{"compound": "D022 NbAl₃", "space_group": "I4/mmm", "system": "Au substituting for Nb (Au_Nb), 1/9 substitution", "method": "GGA-PBEsol", "substitutional energy [eV]": 1.99}
{"compound": "ZnGeSn₂O₆", "space_group": "R3", "system": "In substituting for Ge (In_Ge), 1/4 substitution", "method": "HSE", "remark": "doubtful: it includes the strain energy of another functional's geometry", "substitutional energy [eV]": -1.49}
{"compound": "Zr₃Ni", "space_group": "Cmcm", "system": "Cu substituting for Ni (Cu_Ni), 1/6 substitution", "method": "LDA", "remark": "doubtful: it includes the strain energy of another functional's geometry", "substitutional energy [eV]": 0.74}
{"compound": "Zr₄PtAg", "space_group": "P4/mmm", "system": "Cu substituting for Pt (Cu_Pt), 1/4 substitution", "method": "PET-OMat-S (machine-learned potential)", "substitutional energy [eV]": 1.74}
{"compound": "Y₅SnS₄", "space_group": "I4/m", "system": "Br substituting for S (Br_S), 1/12 substitution", "method": "r²SCAN", "substitutional energy [eV]": 1.93}
{"compound": "RbMnO₄", "space_group": "Pnma", "system": "Tc substituting for Mn (Tc_Mn), 1/4 substitution", "method": "GGA-PBEsol", "substitutional energy [eV]": -0.89}
{"compound": "Sc₆RuP₂", "space_group": "P31m", "system": "Zr substituting for Sc (Zr_Sc) (11-fold site), 1/18 substitution", "method": "r2SCAN+SOC", "remark": "doubtful: it includes the strain energy of another functional's geometry", "substitutional energy [eV]": -0.09}
{"compound": "rock-salt TiC", "space_group": "Fm-3m", "system": "Pd substituting for Ti (Pd_Ti), 1/16 substitution", "method": "GGA-PBEsol", "substitutional energy [eV]": 4.91}
{"compound": "V2IrCoGe2", "space_group": "Pm", "system": "Pd substituting for Ir (site 3 of 4), 1 in 8", "method": "PET-OMat-S (machine-learned potential)", "substitutional energy [eV]": 0.65}
{"compound": "Y4InS2", "space_group": "P21/m", "system": "Sn substituting for In, 1 in 4", "method": "r²SCAN", "substitutional energy [eV]": -0.48}
{"compound": "CoAl5", "space_group": "I4/mcm", "system": "Fe substituting for Co, 1 in 4", "method": "HSE", "remark": "doubtful: it includes the strain energy of another functional's geometry", "substitutional energy [eV]": 1.29}
{"compound": "GaB₂P₃", "space_group": "P3m1", "system": "Mg substituting for Ga (Mg_Ga) (site 1 of 2), 1/8 substitution", "method": "LDA", "remark": "doubtful: it includes the strain energy of another functional's geometry", "substitutional energy [eV]": -0.37}
{"compound": "RuCo3Si8", "space_group": "Fmmm", "system": "Au substituting for Co (site 2 of 2), 1 in 6", "method": "GGA-PBEsol", "substitutional energy [eV]": 1.55}
{"compound": "SrBi2Al2O7", "space_group": "R32", "system": "Ge substituting for Al, 1 in 8", "method": "LAK", "remark": "doubtful: it includes the strain energy of another functional's geometry", "substitutional energy [eV]": 5.12}
{"compound": "Mg₃Au₂Zn₄", "space_group": "C2/m", "system": "Li substituting for Zn (Li_Zn) (next to 2 Au, 6 Mg and 2 Zn), 1/16 substitution", "method": "r2SCAN+SOC", "remark": "doubtful: it includes the strain energy of another functional's geometry", "substitutional energy [eV]": -0.17}
{"compound": "paramontroseite VO₂", "system": "Rh substituting for vanadium (Rh_V), 1/8 substitution", "method": "HSE", "remark": "doubtful: the cell isn't fully relaxed", "substitutional energy [eV]": 4.80}
{"compound": "TiCr₂", "space_group": "Fd-3m", "system": "Ga substituting for Ti (Ga_Ti), 1/8 substitution", "method": "r2SCAN+rVV10", "substitutional energy [eV]": 0.59}
{"compound": "Cr3Si-type Mo₃Sn", "system": "Sc substituting for Mo (Sc_Mo), 1/24 substitution", "method": "r²SCAN", "substitutional energy [eV]": -0.83}
{"compound": "Co₂ZrSi₂", "space_group": "I4/mmm", "system": "Be substituting for Co (Be_Co), 1/10 substitution", "method": "r²SCAN", "substitutional energy [eV]": 0.88}
{"compound": "Ba₄Ca₅", "space_group": "I4/mmm", "system": "La substituting for Ba (La_Ba), 1/12 substitution", "method": "r²SCAN", "substitutional energy [eV]": 0.49}
{"compound": "CaMoO₄", "space_group": "I4₁/amd", "system": "vanadium substituting for Mo, 1/6 substitution", "method": "r2SCAN+rVV10", "substitutional energy [eV]": 1.07}
{"compound": "Li₅HF₄", "space_group": "R-3m", "system": "Pd substituting for Li (Pd_Li) (site 2 of 3), 1/20 substitution", "method": "HSE", "remark": "doubtful: it includes the strain energy of another functional's geometry", "substitutional energy [eV]": 2.90}
{"compound": "LaCoIn5", "space_group": "P4/mmm", "system": "Zr substituting for La, 1 in 4", "method": "GGA-PBEsol", "substitutional energy [eV]": 1.07}
{"compound": "Pd₂GeO₆", "system": "N substituting for O (N_O) (next to 2 Ge and 1 Pd) in a sheet, 1/30 substitution", "method": "SevenNet-l3i5 (machine-learned potential)", "substitutional energy [eV]": 3.67}